{"formula": "the reaction Ru(hfac)2(CO)2* → Ru(hfac)2(CO)* + CO* on Ru(0001) precovered with 3.8 NH per nm²", "case": "1.59 nm² cell, hfac: hexafluoroacetylacetonate", "xc": "RPBE//rev-vdW-DF2", "remark": "the reactant is unbound in this method, so this means little", "Ea from the adsorbed reactant [eV]": 0.03}
{"formula": "the reaction CH3CH2I* → C2H5* + I* on Ir(111) precovered with 3.1 acac per nm²", "case": "1.61 nm² cell, acac: acetylacetonate", "xc": "RPBE//rev-vdW-DF2", "remark": "the layer has a lower arrangement that the search missed; the layer rearranges into a higher form than its reference, and a lower one may exist; the search may have missed a lower arrangement of the layer; further bonds break past the saddle; the reactant is unbound in this method, so this means little", "Ea from the adsorbed reactant [eV]": 2.69}
{"formula": "reaction MoH2Cp2* → MoH2(cyclo[CCHCHCHCH])(Cp)* + H* on Mo(321) precovered with 10.8 NH per nm²", "case": "slab area 1.67 × 10⁻¹⁴ cm² per cell", "xc": "r2SCAN+rVV10//rev-vdW-DF2", "remark": "the same calculation in rev-vdW-DF2 missed its lab check on clean surfaces' barriers; a pose with a barely broken bond is lower; an adsorbed state may be short-lived", "Ea from the adsorbed reactant [eV]": 0.67}
{"formula": "reaction Co(acac)3* → Co(acac)2* + acac* on Si-terminated CoSi2(111) precovered with 6.1 H per nm²", "case": "1.49 nm² cell, acac: acetylacetonate", "xc": "RPBE//rev-vdW-DF2", "remark": "DFT didn't follow the whole path; the reactant is unbound in this method, so this means little", "Ea from the adsorbed reactant [eV]": 0.24}
{"formula": "the reaction CH3OH* → CH3O* + H* on Rh(211) precovered with 1.7 (Cp) per nm²", "case": "1.78 nm² cell", "xc": "optB88-vdW//rev-vdW-DF2", "remark": "the same calculation in rev-vdW-DF2 missed its lab check on clean surfaces' barriers; the search may have missed a lower arrangement of the layer", "Ea from the adsorbed reactant [eV]": 0.62, "reverse activation energy relative to the separately adsorbed products [eV]": 1.22}
{"formula": "C2H5* → CH3CH* + H* on the Al-terminated NiAl(100) surface", "xc": "optB88-vdW//rev-vdW-DF2", "remark": "the same calculation in rev-vdW-DF2 missed its lab check", "Ea from the adsorbed reactant [eV]": 1.32}
{"formula": "the reaction SiH2I2* → SiHI2* + H* on Si-terminated C54-TiSi2(111) precovered with 8.8 Br per nm²", "case": "1.36 nm² cell", "xc": "RPBE//rev-vdW-DF2", "remark": "the surface itself rearranges; the layer rearranges into a lower form than its reference; the layer has a lower arrangement that the search missed; the barrier may be too high, as the path starts above the reactants' lowest state; counts from the reactant's rearranged layer; the top may be too high, as its layer is in a higher form than the reactant's; the search may have missed a lower arrangement of the layer; may include a further rebuilding of the surface; the layer is metastable; the reactant is unbound in this method, so this means little", "Ea from the adsorbed reactant [eV]": 2.79}